Computed values

## FeIn (space group P4/mmm, tetragonal)
r2SCAN meta-GGA results
remark: doubtful: it relaxed to a cell whose proportions differ from the given one's by over 8%
wavenumber of the lowest-lying optical phonon at the Brillouin zone centre (negative if imaginary): 154.2 cm^-1

## K2CdBr2Cl2 (space group C2/m), -2.25% biaxial strain in the (001) plane, other dimensions held
DFT-LDA results
wavenumber of the lowest-lying optical phonon at the Brillouin zone centre (negative if imaginary): 63.10 cm^-1

## Sc4HfTiIn6 (space group I4/mmm)
r2SCAN meta-GGA results
wavenumber of the lowest-lying optical phonon at the Brillouin zone centre (negative if imaginary): 67.32 cm^-1

## Rb2AuH5 (space group I4mm, tetragonal), using the Cs2AuH5 cell parameters
r2SCAN meta-GGA results
wavenumber of the lowest-lying optical phonon at the Brillouin zone centre (negative if imaginary): 48.20 cm^-1
mean high-frequency relative permittivity: 2.743
long-wavelength refractive index n_∞ averaged over polarisation directions: 1.656
Δn (n_e − n_o): 0.176